Simulation summary

Compound, Space group, System, Theory, Result
V4CdO10, Amm2, +0.75% uniaxial strain along [001], SevenNet-0 (machine-learned potential), strain energy per atom 0.110 meV/atom; σ_uniaxial (tensile > 0) 0.302 GPa
pyrite-type N2Pt, -, -1.6% (001) biaxial strain, r2SCAN+D3(BJ)+SOC, strain energy per atom 13.54 meV/atom; average in-plane stress (tensile positive) -15.24 GPa
FMg6NSiSn, F-43m, "uniaxial [111] strain of -2.4%, laterally clamped", optB88-vdW, strain energy per atom 4.160 meV/atom; σ_uniaxial (tensile > 0) -3.057 GPa
C18H12Br4, P-1, -1.2% biaxial strain in the (001) plane, r2SCAN+D3(BJ), strain energy per atom 0.202 meV/atom; average in-plane stress (tensile positive) -0.228 GPa